{"formula": "hexagonal ordered InSe0.5S0.5", "sg": "P63mc", "xc": "rVV10", "computed lowest direct band-gap energy E_dir [eV]": 0.246}